| Compound | Space group | Method | Magnetic moment [μ_B/atom] |
|---|---|---|---|
| CuCr4RhSe8 | F-43m | r2SCAN meta-GGA | 0.70 |
| Na2MgPaTe4 | P2/m | r²SCAN+rVV10 | 0.00 |